Ta2N in P-31m, No. 162, point defect Fe_N, energetically preferred site among the inequivalent ones by PBEsol on r2SCAN geometries (remark: not checked against measurements) => dissolution energy of Fe with bulk Fe and N2 as reference states 6.26 eV
the reaction Al(N(CH3)2)Cl* → Al(N(CH3)2)* + Cl* on Al/Ru-terminated RuAl(110) by r2SCAN+rVV10//rev-vdW-DF2 (remark: the same calculation in rev-vdW-DF2 missed its lab check; the slab's lower magnetic state isn't used) => activation barrier relative to the adsorbed reactant 0.32 eV
α-Al2O3, point defect Cr_Al, charge +2, spin 1/2, about C1 symmetry, nucleus: O with 3 Al at 1.88 to 2.02 Å and 1 Cr at 1.96 Å, 1.96 Å from the atom with the most spin by r2SCAN on HSE06 geometries => e²qQ/h for ¹⁷O 3.29 MHz, local spin population from Voronoi analysis 0.009 electrons
amorphous Ga-Zn-O with Ga:Zn = 1:5, Zn atom (bonded to 3 O and 1 H; to 4 O without the defect; 1.76 Å from the defect) at an O vacancy holding two H (charge +2; as one H on metal and a hydroxyl; the missing O was bonded to 4 Zn; nearest metals Zn at 1.9 Å, Zn at 1.9 Å, Zn at 2.3 Å, Zn at 2.9 Å and Zn at 3.1 Å) by DFT (r2SCAN) (remark: such values missed their lab check; a learned potential made the glass) => QCC C_Q for Zn-67 -23.4 MHz, EFG asymmetry parameter η 0.62
rutile GeO2 in P42/mnm, Ir on Ge's site, in its lowest form at each charge by DD-r2SCAN (remark: the supercell may bias an open shell's anisotropy; not checked against measurements) => lowest of the three principal elastic dipole components, charge +1, Fermi level pinned to the VBM (positive = lattice dilation) 5.7 eV, median eigenvalue of Pij for q = +1 and EF = Ev (positive = lattice expansion) 6.5 eV, maximum eigenvalue of the elastic dipole tensor Pij for q = +1 and EF = E_VBM (positive = expansive) 13.9 eV
the transition state of the gas-phase ligand exchange Ru(acac)2(CO)2 + Al(CH3)2Cl → Ru(acac)Cl(CO)2 + Al(acac)(CH3)2, singlet path, step 2 of 2; acac: acetylacetonate by ωB97X-D3(BJ) => separation of the aluminum and oxygen atoms between which the reaction forms a bond 1.89 angstrom, Al–O Mayer BO (bond made in the reaction) 0.81
substrate-free HfO2 film with a thickness of 8 cation layers, cut parallel to the (011) plane of the polar Pca21 crystal, polar axis along c, 2 O per surface replaced by 2 F each, per 37 Å² cell by PBEsol on r2SCAN+rVV10 geometries (remark: not checked against measurements; includes the effect of the field from its faces' net charge; the bare film is only metastable) => reaction energy relative to the bare film per O replaced by 2 F, consuming HF and releasing H2O (negative if favorable) -2.242 eV
regular Si-Si bond with added N near the interface of Si4O5N2 on Si(001), 1.0 angstroms inside the silicon from interface 1 by hybrid DFT (HSE06) (remark: one site in one model; not checked against measurements) => binding energy with respect to atomic N (positive = exothermic binding), q = 0 → 0 4.96 eV, BE relative to gas-phase atomic N (EF − EV = 0 in Si, positive = favorable binding) 4.96 eV, binding energy relative to an isolated N atom with the Fermi level at Si midgap (positive = bound) 5.21 eV, N detachment energy to a free atom (electron chemical potential at the Si conduction band bottom, positive if bound) 5.78 eV
tetragonal TiSrO3 in I4/mcm, No. 140, point defect Ag_Ti, charge 0, spin 1/2, about C1 symmetry, nucleus: O with 1 Ag at 1.97 Å, 1 Ti at 2.03 Å and 3 Sr at 2.60 to 2.77 Å, 1.97 Å from the atom with the most spin by hybrid DFT (HSE06) (remark: this charge is never the stable one; some of the distortion may be the host's own) => ¹⁷O isotropic hyperfine coupling constant -15.2 MHz, A_dip(¹⁷O) (A∥ = A_iso + 2A_dip) -7.55 MHz, e²qQ/h for ¹⁷O -9.57 MHz, EFG asymmetry parameter η 0.03, local spin population from Voronoi analysis 0.041 electrons, s contribution to the site's PAW-sphere spin magnetisation 0.002 electrons
MgO, (H_i + N_O) complex, charge -1, spin 1/2, about Cs symmetry, nucleus: O with 1 H at 1.91 Å and 6 Mg at 2.02 to 2.26 Å, 1.91 Å from the atom with the most spin, mean of 2 alike by DD-PBE0 on HSE06 geometries (remark: this charge is never the stable one; the sign means little, as η is near 1) => e²qQ/h for ¹⁷O 0.65 MHz
the first intermediate in the aqueous cleavage of the Si-Ge bond of SiF3-Ge(GeH3)3 (a cluster model of SiGe) by OH⁻, 3 further explicit waters, etchant at 1 mol/L, associative path; at this point: adduct by B3LYP-D4/C-PCM => length of the Si–Ge bond to the leaving group 2.401 angstrom, Si–O bond distance (new bond) 1.672 angstrom, angle between the newly formed bond and the leaving-group bond 121 degrees
diffusion of the pair of substitutional P and a vacancy on Al sites along the Σ5 (210)[001] symmetric tilt grain boundary in L12 Al3Sc by DFT (PBEsol) (remark: not checked against measurements) => migration energy along [001] 1.04 eV, migration energy along [1-20] 1.07 eV, minimum migration barrier over directions, relative to the bulk value -0.10 eV, migration barrier in the easiest direction minus the bulk's, plus the segregation energy -1.73 eV
β-Si3N4(0001) with 6.0 NH2/nm² and 6.0 NH/nm², band of the rock of NH2 bonded to two Si (one mode per cell) at the reacting site before the step N-MoCl4* + NH3 → N-MoCl3(NH2)* + HCl (earlier: MoCl5 binds at N-H and loses Cl as HCl; one surface proton had also moved), lateral cell size 1.5 nm² by DFT (PBEsol) (remark: not checked against measurements; less sure, as it couples to atoms that were held) => surface-normal component of the infrared intensity per cell 5.2 km/mol
gas-phase PH3 activation by PtCl2(CO)2 through oxidative addition to yield PtH(PH2)Cl2(CO)2 by ωB97X-D3(BJ) => activation entropy ΔS‡ at 298 K and 1 bar for the singlet pathway from isolated reactants -140.3 J/(mol K), vibrational zero-point component of Δ‡H on the singlet PES referenced to the separated reactants -0.1 kJ mol⁻¹
AlGaSb2 in P-4m2, No. 115, point defect Co_i, alloy with an ordered atomic arrangement by r2SCAN+rVV10 with HSE06 band edges (remark: a lower state may be missing; spin-orbit coupling matters here, and is left out; less sure for a partly filled d or f shell) => E(+1/0) - E_VBM 0.99 eV, E_CBM - E(+1/0) 0.10 eV
Ru in P63/mmc, No. 194, periodically ordered alloy containing 1 W_Ru per 16 Ru lattice sites, neutral Ru15W supercell, space group P-6m2, uniaxial tension along [0001], all other stress components relaxed by DFT (r2SCAN) => lateral strain normal to both the tensile axis and [2-1-10] at 11.9% elongation -2.1 %, lateral strain normal to both the tensile axis and [2-1-10] at 12.5% elongation -2.2 %, lateral strain normal to both the tensile axis and [2-1-10] at 12.8% elongation -2.3 %, lateral strain normal to both the tensile axis and [2-1-10] at 13.1% elongation -2.4 %, lateral strain normal to both the tensile axis and [2-1-10] at 13.4% elongation -2.4 %, lateral strain normal to both the tensile axis and [2-1-10] at 13.8% elongation -2.5 %
hydroxylated (0001) slab of hexagonal La2O3 (OH coverage: 10.0 nm⁻²), Cl atom (in AlCl; bonded to Al) of the adsorbed product of the step O-H* + O-AlMeCl* → (O)2AlCl* + CH4 (earlier: AlMe2Cl monomer binds at O-H and loses Me as CH4), at a coverage of 0.83/nm² by r2SCAN on r2SCAN+rVV10 geometries (remark: one of several forms of this termination; the surface is metastable, as it has a lower form; the product may have lower forms; a little less sure, as it converged slowly) => Cl Bader charge (core-hole state, incl. hole charge) 0.01 e, Bader electrons gained by the adsorbate upon core-hole creation (overestimates the charge transfer) 0.15
amorphous In-Ga-O with In:Ga = 1:2, Ga atom (bonded to 4 O; 3.63 Å from the defect) at interstitial H (charge -1; as a hydroxyl; nearest metals Ga at 2.4 Å, In at 2.7 Å, Ga at 2.8 Å, Ga at 3.1 Å and Ga at 3.2 Å) by HSE06 on r2SCAN geometries (remark: such values missed their lab check; a learned potential made the glass; metals trap two of the electrons, and in HSE06 such forms are almost never as stable as charge +1; includes a lasting rearrangement of the glass) => quadrupole interaction constant C_Q of the ⁷¹Ga nucleus -20.8 MHz
H/Si(111) at a coverage of one H on every top-layer Si atom, etch step (*Si)3Si(OCH3) + H2O(g) → (*Si)2Si(OCH3)(OH) + *SiH (H2O breaking the Si-Si back bond), periodic slab with a lateral area of 1.15 nm² by HSE06-D3(BJ)//r2SCAN+rVV10 with a CCSD(T) cluster correction (remark: r2SCAN+rVV10 missed its lab check on barriers) => activation energy from the adsorbed state 2.16 eV, TS energy relative to isolated reactants 1.91 eV, energy barrier for the reverse reaction 1.92 eV
Mo(CH2CHCH2)4 adsorbed on Mo(110) with an O precoverage of 11.4 nm⁻², simulation cell of 1.75 nm² in the surface plane by r2SCAN+rVV10//rev-vdW-DF2 (remark: the same calculation in rev-vdW-DF2 missed its lab check on clean surfaces; the layer has a lower arrangement that the search missed; it binds differently on the clean surface) => coverage-induced change in adsorption energy from the clean surface (positive if weaker) 1.60 eV
amorphous In-Ga-O with In:Ga = 1:1, O atom (bonded to 2 In and 1 Ga; 3.82 Å from the defect) at interstitial H (charge -1; as a hydroxyl; nearest metals Ga at 2.4 Å, In at 2.7 Å, In at 2.8 Å, Ga at 3.0 Å and Ga at 3.1 Å) by DFT (r2SCAN) (remark: such values missed their lab check; a learned potential made the glass; it may ionize in a larger cell; metals trap two of the electrons, and in HSE06 such forms are almost never as stable as charge +1) => ¹⁷O QCC (C_Q) 4.86 MHz, EFG asymmetry parameter η 0.42
reaction Ir(C2H4)2(Cp)* → Ir(cyclo[CCHCHCHCH])(C2H4)2* + H* on Ir(211) precovered with 5.5 H per nm², simulation cell of 1.82 nm² in the surface plane by RPBE//rev-vdW-DF2 (remark: an adsorbate's ring lies on the surface, and has nearly left its metal; the barrier may be far too high, as the path may not begin at the reactant's lowest pose) => activation barrier relative to the adsorbed reactant 1.23 eV
gaseous SnMe(SiH3), name: methyl(silyl)tin by G0W0@ωB97X-D3(BJ)//ωB97X-D3(BJ) (remark: not checked against measurements) => electron binding energy of occupied level 2, numbered downward from the highest with degenerate levels taken together 9.6 eV, electron binding energy of occupied level 3, numbered downward from the highest with degenerate levels taken together 12.2 eV, electron binding energy of occupied level 4, numbered downward from the highest with degenerate levels taken together 14.0 eV, electron binding energy of occupied level 5, numbered downward from the highest with degenerate levels taken together 14.4 eV, electron binding energy of occupied level 6, numbered downward from the highest with degenerate levels taken together 17.6 eV, electron binding energy of occupied level 7, numbered downward from the highest with degenerate levels taken together 22.1 eV
NiSi(010) (clean surface, Pnma indexing, b = shortest axis), surface Ni atom (bonded to 4 Si, and to Zr of the adsorbate; level with the adsorbate-free surface's top heavy atom) beside intact adsorbed ZrCp(NMe2)3, at a coverage of 0.44/nm² by PBEsol ΔSCF on r2SCAN+rVV10 geometries (remark: its lab check passed, but had no case like this; the thin slab distorts; the surface is metastable, as it has a lower form; partly dissociated, with a bond stretched by over 18%; its calibration, in a metal, may not carry over) => Ni 2p3/2 BE (vs. EF, one-point calibration to experiment) 852.94 eV